Computed values

r2SCAN run on Cs₃PrSb₂O₆ in P3̄m1 finished: ΔE_f = -2.09 eV/atom
r2SCAN run on Ga₃O₃N in Imm2 finished: modulus of rigidity (G) = 103 GPa, elastic modulus (E) = 266 GPa